Formula & Case & Functional & Remark & Core-level C 1s binding energy (from the vacuum level of the adsorbate-free surface, calibrated to one measured line) [eV] \\
\hline
bare h-La₂O₃(0001) & C atom (in C2H3O2; bonded to 3 H and C) of reacted acetic acid (split into C2H3O2 (on La) and H (on O)), at a coverage of 0.83/nm² & r2SCAN ΔSCF on r2SCAN+rVV10 geometries & its lab check passed, but had no case like this; other products may be lower; a little less sure, as it converged slowly & 290.15 \\